An In atom (bonded to 6 O; 2.81 Å from the defect) at interstitial H (charge +1; as a hydroxyl; nearest metals In at 2.3 Å, Zn at 2.4 Å, Zn at 2.4 Å, Ga at 2.7 Å and In at 2.8 Å) in a-InGaZnO4 obtained at a quenching rate of 3 K ps⁻¹ was studied in r2SCAN (remark: such values missed their lab check, which had only other elements; a learned potential made the glass; includes a lasting rearrangement of the glass), where its C_Q(¹¹⁵In) equals -151 MHz and its ηQ equals 0.75.
Within HSE06 on r²SCAN geometries, an In atom (with a share of the trapped electrons; neighbours O at 2.15, 2.27, 2.29 and 2.35 Å; nearest metal Zn at 2.70 Å; 1.93 Å from the defect) at an O vacancy (charge 0; the missing O was bonded to 3 In and 1 Zn; nearest metals Zn at 1.6 Å, In at 1.9 Å, In at 2.5 Å, In at 2.9 Å and In at 3.1 Å) in amorphous In-Ga-Zn oxide (In:Ga:Zn = 3:1:2) (remark: such values missed their lab check, which had only other elements; a learned potential made the glass; it may ionize in a larger cell) is found to have a C_Q(¹¹⁵In) of -242 MHz and a ηQ of 0.39.
An In atom (bonded to 6 O; 2.60 Å from the defect) at interstitial H (charge -1; as a hydroxyl; nearest metals In at 2.5 Å, In at 2.6 Å, In at 2.6 Å, In at 2.7 Å and Zn at 3.4 Å) in amorphous multicomponent oxide with In, Ga and Zn cations in a mole ratio of 5:1:3 was studied in LAK on r²SCAN geometries (remark: such values missed their lab check, which had only other elements; a learned potential made the glass; it may ionize in a larger cell; metals trap two of the electrons, and in HSE06 such forms are almost never as stable as charge +1; includes a lasting rearrangement of the glass), where its C_Q(¹¹⁵In) equals -169 MHz.
An In atom (neighbours O at 2.12, 2.12, 2.13 and 2.18 Å; H at 1.80 Å; nearest metal Ga at 3.12 Å; 1.8 Å from the defect) at interstitial H (charge -1; as H on metal; nearest metals In at 1.8 Å, In at 2.0 Å, Ga at 2.8 Å, In at 3.0 Å and Ga at 3.1 Å) in amorphous In-Ga oxide (In:Ga = 3:1) was studied in LAK on r²SCAN geometries (remark: such values missed their lab check, which had only other elements; a learned potential made the glass; usually not the lowest form at this charge), where its C_Q(¹¹⁵In) equals 243 MHz and its ηQ equals 0.86.
Within r2SCAN, an In atom (bonded to 7 O; 2.68 Å from the defect) at interstitial H (charge -1; as a hydroxyl; nearest metals In at 2.4 Å, In at 2.6 Å, In at 2.7 Å, In at 2.8 Å and Ga at 3.1 Å) in amorphous indium-gallium oxide (2:1 In:Ga) (remark: such values missed their lab check, which had only other elements; a learned potential made the glass; metals trap two of the electrons, and in HSE06 such forms are almost never as stable as charge +1; the sign means little, as η is near 1) is found to have a C_Q(¹¹⁵In) of -287 MHz and a ηQ of 0.95.
Within r2SCAN, an In atom (bonded to 6 O; 2.51 Å from the defect) at interstitial H (charge -1; as H on metal; nearest metals In at 1.8 Å, In at 2.0 Å, In at 2.5 Å, In at 3.3 Å and In at 3.7 Å) in amorphous In2O3 (remark: such values missed their lab check, which had only other elements; a learned potential made the glass; usually not the lowest form at this charge; the sign means little, as η is near 1) is found to have a C_Q(¹¹⁵In) of -202 MHz and a ηQ of 0.91.
An In atom (bonded to 5 O at 2.06 to 2.21 Å) (the 3rd highest in coupling of 3 such) in amorphous multicomponent oxide with In, Ga and Zn cations in a mole ratio of 10:1:1 (quenched, defect-free, sample ID 1) was studied in r²SCAN with semicore states (remark: such values missed their lab check, which had only other elements; a learned potential made the glass), where its C_Q(¹¹⁵In) equals -305 MHz.
Within r2SCAN, an In atom (bonded to 4 O and 1 H; to 5 O without the defect; 1.82 Å from the defect) at interstitial H (charge -1; as H on metal; nearest metals Zn at 1.7 Å, In at 1.8 Å, Zn at 3.0 Å, In at 3.2 Å and In at 3.3 Å) in amorphous indium-zinc oxide (2:1 In:Zn) (remark: such values missed their lab check, which had only other elements; a learned potential made the glass; usually not the lowest form at this charge) is found to have a C_Q(¹¹⁵In) of 177 MHz and a ηQ of 0.75.
Within LAK on r²SCAN geometries, an In atom (bonded to 6 O and 1 H; to 6 O without the defect; 2.38 Å from the defect) at interstitial H (charge -1; as H on metal; nearest metals In at 1.7 Å, In at 2.4 Å, In at 3.1 Å, Zn at 3.3 Å and Zn at 3.6 Å) in amorphous multicomponent oxide with In, Ga and Zn cations in a mole ratio of 4:2:3 (remark: such values missed their lab check, which had only other elements; a learned potential made the glass; usually not the lowest form at this charge) is found to have a C_Q(¹¹⁵In) of -319 MHz.